Calculated properties

Hf3Sb (110) (space group I-4, no. 82) by r²SCAN (remark: on (110), next to Hf) => barrier to splitting adsorbed NH3 in r2SCAN 0.43 eV, energy of NH3's fragments side by side in r2SCAN -3.28 eV, transition-state energy for splitting NH3 in r2SCAN -0.683 eV
CuHfGe (space group Pnma, no. 62) by r²SCAN => mean surface energy of the equilibrium shape 1.698 J/m², share of the equilibrium shape on its main form of face 30 %, flatness of the equilibrium shape 1.03, elongation of the equilibrium shape 1.02, sphericity of the equilibrium shape 0.95, formation energy of a 5 nm particle -0.323 eV per atom
Cu3Pd4 (010) (space group C2/m, no. 12) by r²SCAN => work function 4.7 eV
Cu3SnP7 (space group P21/m) by HSE06 with spin-orbit coupling where it matters, averaged at 300 K, over all directions => mean hole mass in HSE06 0.57 mₑ
Fe2CaI8 (space group P-3m1, no. 164) by HSE06 => computed least direct gap 2.25 eV, computed band gap with spin-orbit coupling 2.04 eV
Bi6TeO12 (space group R-3, no. 148) by HSE06 => computed least direct gap 3.74 eV
Ti6N (space group R-3, no. 148) by r²SCAN => density 4.65 g/cm³, energy above competing phases 12 meV/atom, cohesive energy 5.31 eV/atom, states at Fermi level 0.79 per eV per atom
UCu4Si2 (space group Pnnm) by r²SCAN => formation energy -0.2 eV per atom
AlAcSr (11-22) (space group P6_3/mmc, no. 194) by r²SCAN => work function 2.5 eV
Zr5Sc2O13 (space group R3, no. 146) by r²SCAN => shear modulus 100 GPa, Young's modulus 259 GPa
tungstenite (tungsten disulfide) (space group P6_3/mmc, no. 194), nonmagnetic calculation by r2SCAN+rVV10 => formation energy -0.9 eV per atom [measured: WS2 (C7, P63/mmc): formation enthalpy -259.4 kJ/mol (298.15 K)]
Cd2Zn2Te3Se (space group Cmm2) by the study of doping limits (r2SCAN, against HSE06's band edges) => p-type doping limit above the valence-band top -0.38 eV, n-type doping limit below the conduction-band bottom -0.295 eV
Mg3CdS4 (space group P-43m), (210) surface by r²SCAN => surface energy 0.8 J/m²
MgZn3Se4 (space group I-42m), Cu on Mg's site by the study of a defect in DD-RSH-CAM (with r2SCAN's lattice and size correction) => defect's acceptor level by DD-RSH-CAM, above the valence-band top 1.93 eV, defect's deepest level by DD-RSH-CAM, from the nearer band edge 1.46 eV
Nb2ThO7 (space group C2/m, no. 12) by r²SCAN => formation energy -3.3 eV per atom
HgNi2Ac2 (space group Cmmm, no. 65) by r²SCAN => formation energy -0.4 eV per atom